Simulation summary

crystal	system	theory	remark	result
O dangling bond (backed by one Si) near the interface of SiO2 on the polar faces of 4H-SiC	in a-SiO₂ 3.3 Å from interface 1, the Si-face 4H-SiC(0001)/a-SiO₂ interface	hybrid DFT (HSE06)	one site in one model; this method missed its lab check	ε(0/-1) − E_VBM, 4H-SiC 1.09 eV; E_C − ε(0/-1) of 4H-SiC 2.04 eV; 0/-1 trap level above the valence band edge of amorphous SiO₂ 3.40 eV; depth of the (0/-1) defect level below the conduction band edge of amorphous SiO₂ 4.08 eV
hydrogen substituted on the oxygen site at the 180° domain wall on (010) in ferroelectric Pca2_1 HfO₂	wall without tetragonal-mode reversal or polar-layer shift, one q = +1 defect per 53 Å² of wall, located at (0.25, 0.75, 0.25) in the non-polar parent cell, 3-fold O site	HSE06 on r2SCAN+rVV10 geometries	not checked against measurements; uncorrected for its images' field, which can attract the wall	domain-wall binding energy of the defect (positive = bound) 0.046 eV; energy difference between the two domains (absolute value) 0.006 eV
clean Cu(111) surface	reaction SiMe3(NHSiMe3) → hmds* + H* (by N-H scission; SiMe3(NHSiMe3) = hexamethyldisilazane), cell footprint 0.88 nm²	r2SCAN+rVV10	this method missed its lab check on barriers; crowded by its periodic images	barrier height measured from the adsorbed state 1.72 eV; TS energy relative to separated reactants 0.90 eV
CH2C(O)CHCCH adsorbed on Mo(110)	-	rev-vdW-DF2	this method missed its lab check	reaction energy to form it from the gases CH₄, H₂O and H₂ 2.88 eV